{"formula": "trigonal SrMgCu2Cd2", "sg": "P-3m1", "xc": "HSE12s", "theoretical band gap [eV]": 0.00}
{"formula": "monoclinic ordered Sn0.125Si0.875", "sg": "Cm", "case": "under biaxial strain of +0.8% in the (001) plane", "xc": "HSE06", "theoretical band gap [eV]": 0.79}
{"formula": "tetragonal CaZnAsN", "sg": "P4/nmm", "case": "constrained to the CaNiAsN lattice", "xc": "HSE03", "theoretical band gap [eV]": 0.00}
{"formula": "SiGeO4", "sg": "Cc", "case": "+0.8% biaxial strain in the (001) plane", "xc": "r2SCAN+D3(BJ)", "theoretical band gap [eV]": 5.37}